Simulation summary

Q: What does HSE06 + one-dimensional multiphonon theory give for the hafnium–carbon complex (HfSi–CSi) in beta-Si3N4 (P6_3/m) (N↑ − N↓ equivalent to 1 μB at q = +1 and 0 μB at q = 0, higher-lying local minimum at q = 0) (remark: from an extrapolated curve; such values missed their lab check badly, and real capture can be far faster)?
A: The hole-capture cross section of the 0 charge state at 300 K, direct multiphonon process is 1.2e-14 cm², the hole-capture cross section of the 0 charge state at 150 K, direct multiphonon process is 1.7e-14 cm², the hole-capture cross section of the 0 charge state at 450 K, direct multiphonon process is 9.3e-15 cm², the C_p (300 K, direct multiphonon capture, defect charge q = 0 before capture) is 1.4e-07 cm³/s and the apparent activation energy E_σ for hole capture at charge 0, from the cross-section near 300 K is -0.01 eV.

Task: estimate the r2SCAN + one-dimensional multiphonon theory with HSE06 coupling result for the vacancy–silicon complex (VC–SiC) in 4H-SiC (hk configuration on the C sublattice, M = 1 μB (q = +1) and 0 μB (q = 0), metastable geometry in the +1 charge state) (remark: such values missed their lab check badly, and real capture can be far faster).
Answer: hole-capture cross section of the 0 charge state at 300 K, direct multiphonon process 1.1e-15 cm²

Task: estimate the HISS + one-dimensional multiphonon theory with HSE06 coupling result for a germanium divacancy (VGe–VGe) in zincblende Si0.5Ge0.5 (atomically ordered alloy, net magnetization 1 μB/cell (q = -1), 0 μB/cell (q = -2)) (remark: the same atoms are lower as another defect; from an extrapolated curve; such values missed their lab check badly, and real capture can be far faster).
Answer: direct non-radiative multiphonon capture cross-section for electrons at 300 K, defect initially in charge state -1 7.5e-17 cm²

Task: estimate the DD-r2SCAN + one-dimensional multiphonon theory with HSE06 coupling result for the hydrogen–gallium complex (H_i–Ga_Al) in α-Al2O3 (R-3c) (N↑ − N↓ equivalent to 1 μB at q = -2 and 0 μB at q = -3, higher-lying local minimum at q = -2) (remark: it has rearranged away from the named sites; the pair isn't bound at some charges; such values missed their lab check badly, and real capture can be far faster).
Answer: direct non-radiative multiphonon capture cross-section for electrons at 300 K, defect initially in charge state -2 1.5e-17 cm²

Q: What does r2SCAN + one-dimensional multiphonon theory with HSE06 coupling give for B on Ga's site next to a vacancy of As in zinc-blende GaAs (F-43m) (net spin 0 μB at charge +3 and 1 μB at charge +2) (remark: one charge is never the lowest (negative U); such values missed their lab check badly, and real capture can be far faster)?
A: The hole-capture cross section of the +2 charge state at 300 K, direct multiphonon process is 2.1e-19 cm².

Q: What does HSE06 + one-dimensional multiphonon theory give for an arsenic-on-nitrogen substitution (AsN) in wurtzite AlN (total spin moment of 1 μB in the +1 charge state and 0 μB in the 0 charge state) (remark: from an extrapolated curve; such values missed their lab check badly, and real capture can be far faster)?
A: The hole-capture cross section of the 0 charge state at 300 K, direct multiphonon process is 3.2e-15 cm², the hole-capture cross section of the 0 charge state at 150 K, direct multiphonon process is 3.6e-15 cm², the hole-capture cross section of the 0 charge state at 450 K, direct multiphonon process is 3.4e-15 cm², the C_p (300 K, direct multiphonon capture, defect charge q = 0 before capture) is 2.9e-08 cm³/s and the apparent activation energy E_σ for hole capture at charge 0, from the cross-section near 300 K is 0.00 eV.

Q: What does HSE06 + one-dimensional multiphonon theory give for a nitrogen-on-oxygen substitution (NO) in rhombohedral LaAlO3 (N↑ − N↓ equivalent to 0 μB at q = +3 and 1 μB at q = +2, higher-lying local minimum at q = +2) (remark: it has rearranged away from the named sites; one charge is never the lowest (negative U); from an extrapolated curve; near or past the s-wave limit, so it only shows fast capture; such values missed their lab check badly, and real capture can be far faster)?
A: The direct non-radiative multiphonon capture cross-section for electrons at 300 K, defect initially in charge state +3 is 4.3e-13 cm², the direct non-radiative multiphonon capture cross-section for electrons at 150 K, defect initially in charge state +3 is 9.8e-13 cm², the direct non-radiative multiphonon capture cross-section for electrons at 450 K, defect initially in charge state +3 is 2.6e-13 cm², the direct multiphonon electron capture coefficient at 300 K for the defect in charge state +3 is 6.7e-06 cm³/s and the thermal activation energy of σ_n near 300 K, electron capture at q = +3 is -0.03 eV.

Task: estimate the HSE06 + one-dimensional multiphonon theory result for the vacancy–aluminum complex (VO–AlHf) in baddeleyite-type HfO2 (O site, CN = 3 (Hf), d_avg = 2.08 Å, M = 1 μB (q = 0), 0 μB (q = -1), metastable at q = -1) (remark: such values missed their lab check badly, and real capture can be far faster).
Answer: direct non-radiative multiphonon capture cross-section for electrons at 300 K, defect initially in charge state 0 5.5e-15 cm², direct non-radiative multiphonon capture cross-section for electrons at 150 K, defect initially in charge state 0 9e-15 cm², direct non-radiative multiphonon capture cross-section for electrons at 450 K, defect initially in charge state 0 4e-15 cm², direct multiphonon electron capture coefficient at 300 K for the defect in charge state 0 5.2e-08 cm³/s and thermal activation energy of σ_n near 300 K, electron capture at q = 0 -0.02 eV

Task: estimate the HSE06 + one-dimensional multiphonon theory result for a zirconium-on-scandium substitution (ZrSc) in bixbyite Sc2O3 (Sc site surrounded by 6 O atoms averaging 2.12 Å away, m_tot(q = +1) = 0 μB, m_tot(q = 0) = 1 μB) (remark: one charge is never the lowest (negative U); from an extrapolated curve; other routes probably dominate; such values missed their lab check badly, and real capture can be far faster).
Answer: direct non-radiative multiphonon capture cross-section for electrons at 300 K, defect initially in charge state +1 9.6e-16 cm², direct non-radiative multiphonon capture cross-section for electrons at 150 K, defect initially in charge state +1 5.2e-16 cm², direct non-radiative multiphonon capture cross-section for electrons at 450 K, defect initially in charge state +1 1.5e-15 cm², direct multiphonon electron capture coefficient at 300 K for the defect in charge state +1 1.1e-08 cm³/s and thermal activation energy of σ_n near 300 K, electron capture at q = +1 0.03 eV

Q: What does r2SCAN + one-dimensional multiphonon theory with HSE06 coupling give for the nitrogen–indium complex (N_i–In_Ga) in wurtzite GaN (P6_3mc) (total spin moment of 1 μB in the +2 charge state and 2 μB in the +1 charge state) (remark: the pair isn't bound at some charges; one charge would lose its carrier to a band; depends on where the coupling is taken; such values missed their lab check badly, and real capture can be far faster)?
A: The hole-capture cross section of the +1 charge state at 300 K, direct multiphonon process is 1.9e-20 cm².

Q: What does HSE06 + one-dimensional multiphonon theory give for Sn on Ga's site next to a vacancy of In in InGaZnO4 (P2/m) (with its cations ordered, on the In site with 6 O neighbours at a mean 2.19 Å, net spin 1 μB at charge -1 and 0 μB at charge -2) (remark: the same atoms are lower as another defect; such values missed their lab check badly, and real capture can be far faster)?
A: The direct non-radiative multiphonon capture cross-section for electrons at 300 K, defect initially in charge state -1 is 2.3e-18 cm², the direct non-radiative multiphonon capture cross-section for electrons at 150 K, defect initially in charge state -1 is 3.8e-19 cm², the direct non-radiative multiphonon capture cross-section for electrons at 450 K, defect initially in charge state -1 is 5.5e-18 cm², the direct multiphonon electron capture coefficient at 300 K for the defect in charge state -1 is 5.3e-11 cm³/s and the thermal activation energy of σ_n near 300 K, electron capture at q = -1 is 0.06 eV.

Q: What does HSE06 + one-dimensional multiphonon theory give for interstitial F in CaF2 (Fm-3m) (net spin 1 μB at charge 0 and 0 μB at charge -1) (remark: from an extrapolated curve; near or past the s-wave limit, so it only shows fast capture; such values missed their lab check badly, and real capture can be far faster)?
A: The hole-capture cross section of the -1 charge state at 300 K, direct multiphonon process is 1.9e-13 cm², the hole-capture cross section of the -1 charge state at 150 K, direct multiphonon process is 4.5e-13 cm², the hole-capture cross section of the -1 charge state at 450 K, direct multiphonon process is 1.1e-13 cm², the C_p (300 K, direct multiphonon capture, defect charge q = -1 before capture) is 1.2e-06 cm³/s and the apparent activation energy E_σ for hole capture at charge -1, from the cross-section near 300 K is -0.03 eV.

Q: What does r2SCAN + one-dimensional multiphonon theory with HSE06 coupling give for an arsenic vacancy (VAs) in zincblende AlAs (total spin moment of 0 μB in the +1 charge state and 1 μB in the 0 charge state) (remark: one charge is never the lowest (negative U); the carrier changes its orbital on the way; from an extrapolated curve; other routes probably dominate; such values missed their lab check badly, and real capture can be far faster)?
A: The direct non-radiative multiphonon capture cross-section for electrons at 300 K, defect initially in charge state +1 is 1.2e-17 cm².

Q: What does DD-r2SCAN + one-dimensional multiphonon theory with HSE06 coupling give for the nickel–indium complex (Ni_i–In_Si) in diamond cubic Si (N↑ − N↓ equivalent to 1 μB at q = 0 and 0 μB at q = -1, higher-lying local minimum at q = 0) (remark: depends on the cell's size; from an extrapolated curve; other routes probably dominate; such values missed their lab check badly, and real capture can be far faster)?
A: The hole-capture cross section of the -1 charge state at 300 K, direct multiphonon process is 2.4e-17 cm².

Q: What does HISS + one-dimensional multiphonon theory with HSE06 coupling give for the sodium–germanium complex (Na_i–Ge_Si) in low quartz (SiO2) (N↑ − N↓ equivalent to 0 μB at q = +1 and 1 μB at q = 0, higher-lying local minimum at q = 0) (remark: one charge is never the lowest (negative U); the carrier changes its orbital on the way; from an extrapolated curve; near or past the s-wave limit, so it only shows fast capture; such values missed their lab check badly, and real capture can be far faster)?
A: The direct non-radiative multiphonon capture cross-section for electrons at 300 K, defect initially in charge state +1 is 4.4e-13 cm².

Task: estimate the HISS + one-dimensional multiphonon theory with HSE06 coupling result for a beryllium-vacancy complex (VC–BeC) in diamond (C) (total spin moment of 2 μB in the -2 charge state and 1 μB in the -3 charge state) (remark: an unsure charge correction; from an extrapolated curve; the repulsion is overstated; such values missed their lab check badly, and real capture can be far faster).
Answer: direct non-radiative multiphonon capture cross-section for electrons at 300 K, defect initially in charge state -2 4e-23 cm²